DFT results

Calculations on an In atom (in C2H6In; bonded to 2 C, and to 2 O of the surface) of the adsorbed product of the step O-H* + InMe3 → O-InMe2* + CH4 on OH/H2O-terminated GaN(0001) (3:1, one adsorbate on each top Ga atom) (coverage = 0.95/nm2) with HSE06 ΔSCF on r²SCAN+rVV10 geometries (remark: not checked against measurements; the slab has an unscreened polarization field; the surface is metastable, as it has a lower form; the product may have lower forms) yield an In 3d5/2 chemical shift with respect to In bonded to 3 C in trimethylindium (TMI) vapor of -0.86 eV.

Calculations on an orthorhombic (Pca2_1) Hf0.5Zr0.5O2(001) ferroelectric capacitor with Mo(110) electrodes at zero bias (8 cation planes thick, ordered alloy, bcc Mo strained to fit the film, abrupt single-domain model, polarization counted from cubic fluorite, with Sc in place of all the outermost cations and 1/2 O removed for each outermost cation at its top interface, at the bottom electrode) with PBEsol with a finer k-mesh on r²SCAN+rVV10 geometries (remark: the same calculation in r2SCAN+rVV10 missed its lab check; includes any change in the interface's bonding) yield a ΔΦB for electrons (P away from electrode − P toward electrode) of 0.00 eV.

With rev-vdW-DF2, we obtain for Hf(NH2)F3* → Hf(NH)F3* + H* on Hf/N-terminated HfN(100) (remark: the barrier may be too low, as DFT didn't follow the whole path) a length of the breaking N-H bond in the transition state of 1.36 Å, a magnitude of the TS imaginary frequency with the slab atoms held fixed of 1349 cm^-1, a net atomic Bader charges summed over the adsorbate in the transition state of -1.11 e and a zero-point energy correction to the forward activation energy of -0.16 eV.

With DD-RSH-CAM, we obtain for Li on a lattice site in alpha-Ge (remark: a further charge may be stable; a charge may not be stable; this method missed its lab check) a lowest stable charge state of -3 e.

With r²SCAN, we obtain for the V_Ti–Cl complex in cubic TiC (Fm-3m, #225) (Cl coordinated by 5 Ti and 6 C, host C displaced from the lattice sites) a minimum Cl-Ti distance of 2.34 Å, a minimum Cl-C distance of 2.59 Å, a distance from Cl to the nearest ideal C lattice site (vacant) of 0.00 Å and a distance from Cl to the nearest Ti vacancy of 2.2 Å.

Calculations on N on the O site in rhombohedral TiBaO3 with r²SCAN with HSE06 band edges (remark: a charge may not be stable; such peaks were too low in GaN; this method missed its lab check on levels) yield an emission peak energy for radiative electron capture in charge state 0 of 1.18 eV.

With RPBE, we obtain for diffusion of the Ni self-interstitial along the coincidence interface of Si-terminated NiSi2(111) with N-terminated TiN(111) (7:12 supercell match, relative rotation 10.9°, with the strain (-2.8% and -2.8%) applied to TiN) (remark: the same calculation in r2SCAN missed its lab check; an idealized interface; a path might leave an antisite behind) a migration barrier along the easiest direction, referenced to bulk of -0.32 eV and a migration barrier in the easiest direction minus the bulk's, plus the segregation energy of -1.58 eV.

With PBEsol on HSE06 geometries, we obtain for P on the Si site paired with Al on the Si site in hafnon (HfSiO4) (charge +1, spin 1/2, about Cs symmetry, nucleus: Hf with 8 O at 2.10 to 2.33 Å, 2.33 Å from the atom with the most spin) a net unpaired spin inside the atomic Voronoi polyhedron of -0.007 electrons.

Calculations on an In atom (bonded to 5 O; 2.58 Å from the defect) at interstitial H (charge +1; as a hydroxyl; nearest metals In at 2.6 Å, In at 2.6 Å, In at 2.6 Å, In at 2.8 Å and Zn at 2.8 Å) in amorphous In-Zn oxide (In:Zn = 5:1) with HSE06 on r²SCAN geometries (remark: such values missed their lab check, which had only other elements; a learned potential made the glass; includes a lasting rearrangement of the glass) yield a ¹¹⁵In NQCC (C_Q) of 134 MHz.

With harmonic transition-state theory on rev-vdW-DF2, we obtain for the reaction Ir(cyclo[CCH2CH2CHCHCH2CH2CH])(MeCp)* → Ir(MeCp)* + cyclo[CCH2CH2CHCHCH2CH2CH]* on Ir(111) precovered with 3.7 N per nm² (slab area 1.61 × 10⁻¹⁴ cm² per cell) (remark: this method missed its lab check on clean surfaces' barriers; an adsorbate's ring lies on the surface, and has nearly left its metal; DFT didn't follow the whole path) a log10 of the rate constant of the forward reaction in s⁻¹ at 200 °C of -5.8, a log10 of the rate constant of the forward reaction in s⁻¹ at 300 °C of -2.4 and a log10 of the rate constant of the forward reaction in s⁻¹ at 400 °C of 0.0.

Calculations on MgZnO2 (Pmc21) with H on 3.12% of the O sites (1.3×10²¹ cm⁻³) (ordered alloy, periodic array of neutral dopants, site beside 2 Mg and 2 Zn, at the undoped r2SCAN lattice, site symmetry m, no spin-orbit coupling) with TASK on r²SCAN geometries (remark: not checked against measurements; another form is close in energy, and other methods may prefer it) yield a free electrons per dopant of 1.

Calculations on the third transition structure of aqueous HF2⁻ cleaving the Si-Ge bond of SiH(GeH3)2-GeH3 (SiGe cluster model) with NH4⁺ present (3 further explicit waters, etchant at 1 mol/L, its parts already together, associative path; at this point: H transfer) with ωB97M-V/SMD//B3LYP-D4 yield a q_IAO(central Si) of 0.79 e and a charge of the departing Ge atom in the intrinsic atomic orbital basis of -0.18 e.

With LDA, we obtain for perovskite SrHfO3 with 1 La for Sr and 1 Na for Sr in 8 formula units (lowest arrangement found, stress-free, space group Pm, pseudocubic axes a ≤ b ≤ c) (remark: the same calculation in r2SCAN+rVV10 missed its lab check) a soft-mode frequency ωs in the a direction of 133 cm^-1, a wavenumber of the soft transverse optical phonon polarised along b of 200 cm^-1, a soft-mode frequency along the c axis of 80 cm^-1, a soft-mode dielectric strength normalised to the sum over all polar phonons (E ∥ a) of 0.15, a soft-mode share of the b-axis lattice permittivity of 0.11 and a c-axis soft-mode contribution normalized to the c-axis ionic dielectric constant of 0.14.

Calculations on CH3CH2OH(ads) → CH2CH2OH(ads) + H(ads) on Ru(0001) at a CH3 precoverage of 5.9 nm⁻² (slab area 1.02 × 10⁻¹⁴ cm² per cell) with harmonic transition-state theory on RPBE//rev-vdW-DF2 (remark: the reactant is unbound in this method, so this means little) yield a log10 of the rate constant of the forward reaction in s⁻¹ at 200 °C of 0.1, a log10 of the rate constant of the forward reaction in s⁻¹ at 300 °C of 2.1 and a log10 of the rate constant of the forward reaction in s⁻¹ at 400 °C of 3.6.

With HSE, we obtain for Pt at an interstitial site in α-Al2O3 (net magnetization 1 μB (q = -1), 0 μB (q = -2), metastable geometry for q = -2) (remark: one charge is never the lowest (negative U)) a charge-state transition level (−/2−) referenced to the VBM of 5.95 eV and a charge-state transition level (−/2−) under the CBM of 2.16 eV.

Calculations on CH2C(CH2)NC(CH2)N* → CH2C(CH2)N* + CH2CN* on the Ni/Si-terminated NiSi(010) surface (b < a < c) with optB88-vdW//rev-vdW-DF2 (remark: not checked against measurements; the surface itself rearranges) yield a ΔEr (each adsorbed species calculated separately) of -0.29 eV.

With HSE06 on r²SCAN geometries, we obtain for an O atom (bonded to 3 In; 3.61 Å from the defect) at an O vacancy (charge +2; the missing O was bonded to 2 In and 1 Ga; nearest metals In at 2.2 Å, In at 2.2 Å, Ga at 2.9 Å, In at 3.1 Å and Ga at 3.2 Å) in amorphous In-Ga oxide (In:Ga = 2:1) (remark: such values missed their lab check; a learned potential made the glass) a ¹⁷O C_Q of 6.61 MHz.

Calculations on N on the O site paired with Mg on the Hf site in ZrHfO4 (Pc, #7) (polar orthorhombic phase, Hf and Zr in alternate (001) planes, charge +2, at a 3-fold site of O, C1 symmetry, local vibrational mode: the highest of 2) with r²SCAN (remark: its lab check passed, but had no case like this) yield a harmonic vibrational frequency of 1133 cm^-1 and a harmonic vibrational frequency with the defect's ¹⁴N replaced by ¹⁵N of 1111 cm^-1.

Calculations on N on the O site paired with Ca on the Y site in cubic Y2O3 (charge +1, spin 1/2, on the Y site with 6 O at a mean 2.28 Å, about C1 symmetry, nucleus: Ca with 5 O at 2.27 to 2.33 Å and 1 N at 2.36 Å, part of the defect, 2.36 Å from the atom with the most spin) with r²SCAN on HSE06 geometries (remark: the isotropic part lacks core polarization) yield an isotropic hyperfine coupling constant a_iso of ⁴³Ca of 1.28 MHz and an anisotropic ⁴³Ca hyperfine constant b (A∥ = a + 2b) of -1.28 MHz.

With HISS, we obtain for As on the O site in wurtzite ZnO (M_tot = 1 μ_B at q = 0, M_tot = 0 μ_B at q = -1) (remark: such values missed their lab check) an emission FWHM at 0 K for hole capture in charge state -1 of 0.39 eV.

Calculations on an O atom (bonded to 1 B at 1.33 Å and 1 Si at 1.66 Å with an angle of 145°; bonded to the added B; 0.3 Å into the Si from the interface) at a Si dangling bond (backed by two Si and one O) with B in place of the Si (charge 0; 1.1 Å into the Si from the interface) in a stack of HfO2 layer on the (001) surface of silicon with HSE06 ΔSCF (remark: atoms' shifts narrowly missed their lab check; one small model of the interface) yield a XPS binding-energy shift of O 1s from the same atom's defect-free value of 0.48 eV.

Calculations on As on Ga's site next to Zn on Ga's site in zinc-blende GaAs (F-43m) (charge +1) with r²SCAN (remark: such values missed their lab check, which had only other elements; one k-point can split like atoms by about 0.3 eV) yield a mean initial-state Ga 2p binding energy shift of 4 atoms at 3.5 Å from the defect centre, relative to the pristine crystal of 0.26 eV, an initial-state ΔEB(Ga 2p) w.r.t. perfect crystal (avg. of 2 atoms at r = 5.3 Å from defect center, lower-valued of 2 site types at this r) of 0.02 eV, a Ga 2p BE(defective) − BE(pristine), initial state only, 3-atom mean for the higher-valued of 2 kinds of site at 5.3 Å from the defect centre of 0.36 eV and an initial-state Ga 2p BE shift vs. pristine bulk (one atom, 6.0 Å from defect center) of 0.05 eV.

With r²SCAN, we obtain for a Zn atom (bonded to 4 O; 3.12 Å from the defect) at an O vacancy (charge +2; the missing O was bonded to 1 In and 2 Zn; nearest metals In at 2.1 Å, Zn at 2.3 Å, Zn at 2.4 Å, Zn at 3.1 Å and Zn at 3.1 Å) in amorphous In-Zn oxide (In:Zn = 1:5) (remark: such values missed their lab check; a learned potential made the glass) a ⁶⁷Zn NQCC (C_Q) of -9.9 MHz and an EFG tensor asymmetry of 0.87.

Calculations on the protonolysis channel of the gas-phase WBr5 + HN(CH3)2 reaction leading to W(N(CH3)2)Br4 + HBr with transition-state theory with Eckart tunneling on ωB97M-V//ωB97X-D3(BJ) (remark: this method missed its lab check on rates; strong spin-orbit coupling is left out) yield a log10(k∞/cm³ molecule⁻¹ s⁻¹) at 100 °C of -18.5, a log10(k∞/cm³ molecule⁻¹ s⁻¹) at 200 °C of -17.8, a log10(k∞/cm³ molecule⁻¹ s⁻¹) at 300 °C of -17.3 and a log10(k∞/cm³ molecule⁻¹ s⁻¹) at 400 °C of -16.9.